Simulation summary

tetragonal Pd₂CaGeSi in I4mm, #107 by MACE-MPA-0 (machine-learned potential) → G_H 32.18 GPa, VRH-averaged elastic modulus E 86.08 GPa, elastic stiffness constant C11 134.7 GPa, elastic stiffness constant C12 43.46 GPa, elastic stiffness constant C13 78.21 GPa, elastic stiffness constant C33 133.0 GPa
tetragonal Ga₂PtPdLa₂N₂ in P4̄m2, #115, 1:1 superlattice by PET-OMat-S (machine-learned potential) → G_H 46.43 GPa, VRH-averaged elastic modulus E 122.5 GPa, highest Γ-point phonon frequency of the simulation cell 557.1 1/cm, isotropic Poisson ratio (VRH) 0.319, polycrystalline longitudinal sound velocity 4.496 km s⁻¹, transverse acoustic velocity v_T in polycrystalline form 2.316 km s⁻¹
tetragonal PtPdTm₂Sb₂ in P4̄m2, #115, 1:1 superlattice by MACE-MPA-0 (machine-learned potential) → G_H 45.08 GPa, VRH-averaged elastic modulus E 117.9 GPa, isotropic Poisson ratio (VRH) 0.307, polycrystalline longitudinal sound velocity 3.934 km s⁻¹, transverse acoustic velocity v_T in polycrystalline form 2.075 km s⁻¹, Debye temperature from elastic constants 241.7 K
NaAgCd2In2S6 in Pm, 1 + 1 superlattice by PET-OMat-S (machine-learned potential) → G_H 14.42 GPa, VRH-averaged elastic modulus E 39.06 GPa, isotropic Poisson ratio (VRH) 0.354, polycrystalline longitudinal sound velocity 3.956 km s⁻¹, transverse acoustic velocity v_T in polycrystalline form 1.878 km s⁻¹, Debye temperature from elastic constants 211.4 K
Cu2CdGeS4 in I-42m by PET-OMAD-S (machine-learned potential) → G_H 26.92 GPa, VRH-averaged elastic modulus E 72.33 GPa, elastic stiffness constant C11 101.9 GPa, elastic stiffness constant C12 69.90 GPa, elastic stiffness constant C13 65.22 GPa, elastic stiffness constant C33 90.49 GPa
monoclinic Nb₂Ti₂C₃ in C2/m, #12 by PET-OMAD-S (machine-learned potential) → G_H 131.9 GPa, VRH-averaged elastic modulus E 328.2 GPa, isotropic Poisson ratio (VRH) 0.244, polycrystalline longitudinal sound velocity 7.807 km s⁻¹, transverse acoustic velocity v_T in polycrystalline form 4.545 km s⁻¹, Debye temperature from elastic constants 659.5 K
NbVRu3Ge2 in R3m, 1 + 1 superlattice by PET-OMat-S (machine-learned potential) → G_H 84.43 GPa, VRH-averaged elastic modulus E 223.1 GPa, elastic stiffness constant C11 325.9 GPa, elastic stiffness constant C12 154.3 GPa, elastic stiffness constant C13 147.2 GPa, elastic stiffness constant C33 320.6 GPa
tetragonal AuAgTa₆ in P4/mmm, #123, 1:1 superlattice by EAM (force field) → G_H 54.85 GPa, VRH-averaged elastic modulus E 148.8 GPa, elastic stiffness constant C11 222.8 GPa, elastic stiffness constant C12 148.7 GPa, elastic stiffness constant C13 152.1 GPa, elastic stiffness constant C33 208.7 GPa
trigonal AgCuBa₂Sb₂ in P3̄m1, #164, 2:2 superlattice by PBEsol → G_H 29.24 GPa, VRH-averaged elastic modulus E 72.84 GPa, isotropic Poisson ratio (VRH) 0.245, polycrystalline longitudinal sound velocity 3.648 km s⁻¹, transverse acoustic velocity v_T in polycrystalline form 2.119 km s⁻¹, Debye temperature from elastic constants 227.1 K
CeZrS4 in P4/mmm, 1 + 1 superlattice by PET-OMat-S (machine-learned potential) → G_H 17.18 GPa, VRH-averaged elastic modulus E 48.40 GPa, isotropic Poisson ratio (VRH) 0.408
monoclinic In₂CaSrBaSb₄ in P2₁/m, #11, 2:2 superlattice by MACE-MPA-0 (machine-learned potential) → G_H 11.69 GPa, VRH-averaged elastic modulus E 30.79 GPa, isotropic Poisson ratio (VRH) 0.317, polycrystalline longitudinal sound velocity 2.848 km s⁻¹, transverse acoustic velocity v_T in polycrystalline form 1.475 km s⁻¹, Debye temperature from elastic constants 152.2 K
monoclinic Ir₂FeCr in P2/m, #10, 2:2 superlattice by SevenNet-0 (machine-learned potential) → G_H 71.60 GPa, VRH-averaged elastic modulus E 198.8 GPa, isotropic Poisson ratio (VRH) 0.388, polycrystalline longitudinal sound velocity 5.003 km s⁻¹, transverse acoustic velocity v_T in polycrystalline form 2.138 km s⁻¹, Debye temperature from elastic constants 305.6 K
Co4NiPt in Pmn21, 2 + 2 superlattice by SevenNet-0 (machine-learned potential) → G_H 54.97 GPa, VRH-averaged elastic modulus E 151.1 GPa, highest Γ-point phonon frequency of the simulation cell 249.3 1/cm, isotropic Poisson ratio (VRH) 0.374, polycrystalline longitudinal sound velocity 4.863 km s⁻¹, transverse acoustic velocity v_T in polycrystalline form 2.180 km s⁻¹
cubic ZnCo₄Hf in F4̄3m, #216 by r²SCAN (remark: doubtful) → G_H 15.66 GPa, VRH-averaged elastic modulus E 45.60 GPa, elastic stiffness constant C11 177.1 GPa, elastic stiffness constant C12 170.7 GPa, elastic stiffness constant C44 38.18 GPa, highest Γ-point phonon frequency of the simulation cell 358.3 1/cm
monoclinic ScLuNAs in P2/m, #10, 1:1 superlattice by PET-OMat-S (machine-learned potential) → G_H 69.21 GPa, VRH-averaged elastic modulus E 173.6 GPa, isotropic Poisson ratio (VRH) 0.254, polycrystalline longitudinal sound velocity 5.237 km s⁻¹, transverse acoustic velocity v_T in polycrystalline form 3.006 km s⁻¹, Debye temperature from elastic constants 388.6 K
cubic AgNi₄Hf in F4̄3m, #216 by PET-OMat-S (machine-learned potential) → G_H 85.08 GPa, VRH-averaged elastic modulus E 219.8 GPa, elastic stiffness constant C11 270.1 GPa, elastic stiffness constant C12 128.9 GPa, elastic stiffness constant C44 96.38 GPa, highest Γ-point phonon frequency of the simulation cell 362.4 1/cm